Simulation summary

Formula & Symmetry & Case & Theory & Result \\
\hline
InPd4Sb3 & No. 44 & (010) facet, 16.8 Å thick film & DFT-PBEsol & DOS within ~0.2 eV of E_F 0.561 states/eV per atom \\
SrScP & - & (100) film, about 10 Å thick (on the ordered crystal's own axes), with Y for the outermost Sc & optB88-vdW & DOS within ~0.2 eV of E_F 0.844 states/eV per atom \\
ZrCd & No. 129 & (100) facet, 9.2 Å thick film & r²SCAN+SOC & DOS within ~0.2 eV of E_F 0.947 states/eV per atom \\
Sc2TaNbGe2 & - & (001) film, about 15 Å thick, with Ti for the outermost Sc & optB86b-vdW & DOS within ~0.2 eV of E_F 1.093 states/eV per atom; spin polarisation near the Fermi level 14.19 %; highest spin magnetic moment among all atomic sites 0.450 μB \\